DFT results

## a-InGaZnO4 obtained at a quenching rate of 3 K ps⁻¹, In atom (with a share of the trapped electrons; neighbours O at 2.14, 2.20, 2.21, 2.24 and 2.65 Å; nearest metal In at 2.67 Å; 5.9 Å from the defect) at interstitial H (charge -1; as a hydroxyl; nearest metals Ga at 2.4 Å, Zn at 2.4 Å, In at 2.5 Å, In at 2.8 Å and Ga at 3.3 Å)
DFT (r2SCAN) results
remark: a learned potential made the glass; it may ionize in a larger cell; metals trap two of the electrons, and in HSE06 such forms are almost never as stable as charge +1; includes a lasting rearrangement of the glass
change in atomic-sphere s occupancy Δn_s (same atom, with the defect minus without): 0.20

## amorphous multicomponent oxide with In, Ga and Zn cations in a mole ratio of 2:3:1, In atom (with a share of the trapped electrons; neighbours O at 2.21, 2.26, 2.50 and 2.52 Å; nearest metal In at 2.91 Å; 2.82 Å from the defect) at interstitial H (charge -1; as a hydroxyl; nearest metals Ga at 2.3 Å, Ga at 2.3 Å, Ga at 2.7 Å, In at 2.8 Å and In at 2.9 Å)
DFT (r2SCAN) results
remark: a learned potential made the glass; metals trap two of the electrons, and in HSE06 such forms are almost never as stable as charge +1
change in atomic-sphere s occupancy Δn_s (same atom, with the defect minus without): 0.33

## amorphous In2O3 (a-In2O3), In atom (with a share of the trapped electrons; neighbours O at 2.10, 2.20, 2.27 and 2.29 Å; nearest metal In at 2.83 Å; 3.26 Å from the defect) at interstitial H (charge -1; as a hydroxyl; nearest metals In at 2.6 Å, In at 2.7 Å, In at 2.9 Å, In at 3.2 Å and In at 3.2 Å)
DFT (r2SCAN) results
remark: a learned potential made the glass; metals trap two of the electrons, and in HSE06 such forms are almost never as stable as charge +1; includes a lasting rearrangement of the glass
change in atomic-sphere s occupancy Δn_s (same atom, with the defect minus without): 0.12

## amorphous multicomponent oxide with In, Ga and Zn cations in a mole ratio of 2:1:1, Ga atom (with a share of the trapped electrons; neighbours O at 1.99, 2.05, 2.06 and 2.18 Å; nearest metal Ga at 2.64 Å; 1.58 Å from the defect) at an O vacancy with one H 2.1 Å away (charge -1; as H on metal; the missing O was bonded to 2 Ga and 1 Zn; the metals nearest to the vacant site are Ga at 1.6 Å, Zn at 1.9 Å, Ga at 1.9 Å, Ga at 2.7 Å and Zn at 3.4 Å)
DFT (r2SCAN) results
remark: a learned potential made the glass; it may ionize in a larger cell; metals trap two of the electrons, and in HSE06 such forms are almost never as stable as charge +1
change in atomic-sphere s occupancy Δn_s (same atom, with the defect minus without): 0.14

## amorphous In-Ga oxide (In:Ga = 1:2), In atom (with a share of the trapped electrons; neighbours O at 2.09, 2.18, 2.19 and 2.33 Å; nearest metal Ga at 2.96 Å; 1.95 Å from the defect) at an O vacancy (charge 0; the missing O was bonded to 3 In and 1 Ga; nearest metals Ga at 1.8 Å, In at 2.0 Å, In at 2.0 Å, In at 2.8 Å and In at 3.6 Å)
DFT (r2SCAN) results
remark: a learned potential made the glass
change in atomic-sphere s occupancy Δn_s (same atom, with the defect minus without): 0.08